First-principles data

DFT-PBE gives the Ag-Cu-Sn compound Ag2CuSn [Pmm2] a density of states within about 0.2 eV of the Fermi energy of 0.269 states/eV per atom.
vdW-DF2 gives the aluminum niobium oxide AlNbO4 [P-4m2] (on the lattice of ScNbO4) a directionally averaged hole effective mass (harmonic mean) of 1.096 mₑ.
DFT (LDA) gives Ge4C [C2/m] an incompressibility of 101 GPa.
revTPSS gives the strontium zirconium nitride SrZrN2 [P4/nmm] (at 20 GPa) an atomic volume of 14.9 Å³/atom.
DFT-PBE gives rutile SnO2 [P42/mnm] an incompressibility of 173 GPa. When it is measured, the bulk modulus is 212.3 GPa (adiabatic).
DFT-PBEsol predicts that Pb2FeAsO6 [Fm-3m] (at 5 GPa) has an atomic volume of 11.4 Å³/atom.
DFT-PBEsol predicts that Ga3Al5N8 [Cm] (-1.5% biaxial strain in the (001) plane) has an atomic volume of 10.6 Å³/atom.
PBE+D3(BJ) gives ordered In0.25Ga0.75Se0.75S0.25 [P3m1] a ΔEf of -0.55 eV per atom.